First-principles data

Compound; System; Theory; Remark; Closest nitrogen–fluorine distance, charge state +3 [Å]; N displacement from the ideal lattice site, charge state +3 [Å]; Closest nitrogen–aluminum distance, charge state +1 [Å]; N displacement from the ideal lattice site, charge state +1 [Å]
rhombohedral AlF3; N-for-F substitution; DFT (r2SCAN); this charge state isn't settled; 1.38; 1.33; 2.23; 0.47